Q: What does B3LYP-D4/C-PCM give for the second transition state in the aqueous cleavage of the Ta-N bond of TaO(OH)2-NHTaO(OH)2 (a cluster model of the oxidised surface of a nitride of Ta) by HF with H3O⁺ (3 further explicit waters, etchant at 1 mol/L, its parts already together, a path on which the metal first binds the new group; at this point: Ta-N breaks)?
A: The Ta–N distance to the leaving group is 3.219 angstrom and the magnitude of the imaginary frequency ν‡ is 78 cm-1.